Calculated properties

S2Tb (space group P21/c), neutral vacancy on the Tb sublattice, Tb-rich conditions | DFT (r2SCAN) | formation energy before relaxation 7.79 eV
Nb2O14S3 (space group Pna21), N replacing O, 4a (0.21, 0.47, 0.04) | r²SCAN with HSE06 band edges (remark: further charges may be stable) | 300 K emission peak width (FWHM) for capture of a CBM electron by the 0 charge state 0.80 eV
BiO4Sc (space group Cmmm), vacancy on the O sublattice, Wyckoff site 4g, x = 0.31, y = 0, z = 0 | DD-RSH-CAM (remark: further charges may be stable) | (+2/+1) thermodynamic transition level above the valence band edge 1.87 eV | (+2/+1) thermodynamic transition level below the conduction band edge 0.78 eV | (+1/0) thermodynamic transition level above the valence band edge 1.99 eV | (+1/0) thermodynamic transition level below the conduction band edge 0.67 eV
S4SrTm2(001) (space group Pnma), S termination above S and Sr | DFT (r2SCAN) (remark: 4f levels left out) | offset of occupied surface levels above the VB edge 0.15 eV | mean in-plane tensile surface stress 0.4 N/m
Ba2F4O3W (space group Cc), Cl replacing O, 4a (0.06, 0.41, 0.18) | r²SCAN with HSE06 band edges | luminescence band width at room temperature for capture of a hole by the defect with charge 0 0.74 eV
CoCu2Sc8(001) (space group C2/m), Sc termination above Sc and Cu | DFT (r2SCAN) | surface energy 1.56 J m-2
AlFe4Si2V(10-11) (space group R-3m), Al termination above Fe, from the bulk band edges | DFT (r2SCAN) | E_vac − E_VBM 3.91 eV
Rb2Se2 (space group P-62m), As replacing Se, 4h position, fractional coordinates 1/3, 2/3, 0.2 | hybrid DFT (HSE06) | (+1/0) thermodynamic transition level above the valence band edge 0.57 eV | (+1/0) thermodynamic transition level below the conduction band edge 1.30 eV
Mo0.25Ga0.75P (space group F-43m), substitutionally disordered alloy | DFT (r2SCAN) | cell volume per atom 20.2 A^3/atom
La4O4SSe2(010) (space group Amm2), 2 Se (out of La4O4SSe2) termination above La4O4Se2 (out of La4O4SSe2) and La4O4SSe2, from the bulk band edges | hybrid DFT (HSE06) | CBM depth below vacuum 3.56 eV
La2N5TiV(010) (space group Cmc21), a half-occupied layer of N termination above N, from the bulk band edges | DFT (r2SCAN) | E_vac − E_VBM 5.32 eV
Mg3Nb2O8 (space group Cmce), W replacing Nb | DD-RSH-CAM | (-2/-3) thermodynamic transition level above the valence band edge 7.10 eV | (-2/-3) thermodynamic transition level below the conduction band edge 0.85 eV